With DFT (PBEsol), we obtain for tetragonal ScTaPd6 (space group P4/mmm) (under uniaxial strain of +4.5% in the [001] direction) an atomic volume of 15.4 Å³/atom.
With PET-OMat-S (machine-learned potential), we obtain for tetragonal ordered Hg0.2Mg0.8Te (space group I-4) a bulk modulus K of 33 GPa.